DFT results

Crystal	System	Theory	Remark	Isotropic ⁶⁷Zn hyperfine coupling [MHz]	Principal ⁶⁷Zn hyperfine value (smallest in size) [MHz]	Principal ⁶⁷Zn hyperfine value (middle in size) [MHz]	Principal ⁶⁷Zn hyperfine value (largest in size) [MHz]
amorphous InGaZnO4 of low density (5.53 g/cm³)	Zn atom (neighbours O at 2.01, 2.06, 2.11, 2.16 and 2.28 Å; nearest metal Zn at 2.91 Å; 5.28 Å from the defect) at an O vacancy holding one H (charge 0; as H on metal; the missing O was bonded to 1 In, 1 Ga and 2 Zn; nearest metals Ga at 1.9 Å, Zn at 2.0 Å, In at 2.2 Å, Zn at 2.7 Å and Ga at 3.5 Å)	r2SCAN meta-GGA	not checked against measurements; a learned potential made the glass; it may ionize in a larger cell; the isotropic part lacks core polarization; this form is never the stable one in HSE06	28.7	27.7	28.2	30.3
amorphous InGaZnO_x (In/Ga/Zn molar ratio 1/3/6)	Zn atom (neighbours O at 1.92, 1.96 and 1.96 Å; nearest metal Zn at 3.02 Å; 1.78 Å from the defect) at an O vacancy (charge +1; the missing O was bonded to 1 Ga and 3 Zn; nearest metals Zn at 1.8 Å, Ga at 1.8 Å, Zn at 2.4 Å, Zn at 2.7 Å and Zn at 3.3 Å)	LAK on r2SCAN geometries	not checked against measurements; a learned potential made the glass; the isotropic part lacks core polarization; this form is never the stable one in HSE06	73.7	65.0	68.7	87.4